Crystal; Method; Remark; per-path rate constant for hopping in the lowest-barrier direction at 250 °C [s⁻¹]; per-path rate constant for hopping in the lowest-barrier direction at 400 °C [s⁻¹]
single Ta atom adsorbed on Cu(110); transition-state theory on r²SCAN+rVV10; "this method missed its lab check on barriers; the adatom is metastable, as it's lower once it enters or rearranges the surface; the prefactor is assumed, and may be tenfold off; only a scale, as the barrier is under 3 kT"; 2.3e+11; 4.1e+11